Computed values

| Compound | Space group | System | Theory | Remark | Result |
|---|---|---|---|---|---|
| monoclinic TaBiSe4 | Cm | two-dimensional (2D) nanosheet, 2-layer | PBE+D3(BJ) | - | work function 5.42 eV |
| Mo | Im-3m | (110) surface, 6.7 Å film | WC | - | density of states within about 0.2 eV of the Fermi level 1.030 states/eV per atom |
| rhombohedral MnNi6O8 | R-3m | neutral V_Ni center (site 2 of 2), 30-atom supercell | DFT (PBE) | - | largest spin moment on one atom 2.490 μB |
| triclinic AlB6N7 | P1 | - | rVV10 | - | lattice constant a 8.527 Å; lattice constant b 8.526 Å; lattice constant c 8.527 Å |
| monoclinic ZrHfSe3Te | Pm | two-dimensional (2D) nanosheet, 2-layer | PBE+D3(BJ) | - | work function 4.95 eV |
| PbSO3 | P21/m | (010) surface, 8.1 Å film | DFT (PBE) | - | electron affinity 3.40 eV |
| (100) orthorhombic NiGe surface | Pnma | t_film = 5.4 Å | PET-OMat-S (machine-learned potential) | - | surface energy 1.52 J/m² |
| WMoS4 | P-6m2 | neutral Mo-on-S antisite (next to 3 Mo), 24-atom cell, from the pure elements | r2SCAN meta-GGA | doubtful: it includes the strain energy of another functional's geometry | defect formation energy 4.96 eV |
| rhombohedral AlGaIn2S6 | R3 | Mo_In center (site 1 of 2), substitution level 1/6 | DFT (PBEsol) | - | lattice constant a 6.292 Å; lattice constant c 16.99 Å; mean distance from the doped site to its 6 nearest neighbours 2.472 Å; change in volume per atom -1.279 % |
| (100) tetragonal GePb2 surface | I-4m2 | t_film = 9.3 Å | PW91 | doubtful: it includes the strain energy of another functional's geometry | surface energy 0.14 J/m² |
| TiSi | Cmmm | (010) surface, 4.1 Å film | DFT (PBE) | - | work function 3.67 eV |
| orthorhombic Cu2SO4 | Fddd | - | vdW-DF2 | - | volume 13.7 Å³ per atom |
| rhombohedral AlScN2 | R-3m | Hf_Sc center, biaxially strained by +2% in the (0001) plane ({111} in cubic notation), substituted fraction 1/8 | DFT-LDA | - | lattice constant a 3.062 Å; lattice constant c 29.18 Å; mean distance from the doped site to its 6 nearest neighbours 2.181 Å; change in volume per atom 0.325 % |
| trigonal HfSTe | P3m1 | As_S center, substitution level 1/9 | DFT-LDA | - | density of states within about 0.4 eV of the Fermi level 0.165 states/eV per atom |
| δ-MoN | P6_3mc | neutral B_i center, 32-atom supercell | DFT (PBE) | - | largest shift of a host atom 0.245 Å |
| HfTiS2Se2 | P2/m | - | DFT (PBEsol) | doubtful: it includes the strain energy of another functional's geometry | energy of formation -1.35 eV per atom |